First-principles data

At the HSE06 level, O vacancy decorated with 2 F atoms near the amorphous ZrO2/amorphous Al2O3 interface (0.1 Å into the amorphous Al2O3 from interface 1) (remark: one site in one model) shows a net spin magnetic moment in charge state +3 of 1 Bohr magnetons and a maximum Hirshfeld spin moment on a single atom (O), charge state +3 of 0.47 Bohr magnetons.
At the HSE06 level, a normal Ge-Ge bond close to the Ge(001)/GeO2 interface in model 2 (0.3 Å into the Ge from interface 1, at a site bonded to 3 Ge + 1 O) (remark: one site in one model) shows a net spin magnetic moment in charge state 0 of 0.00 Bohr magnetons and a shortest distance across the site, Ge-Ge (charge state 0) of 2.44 Å.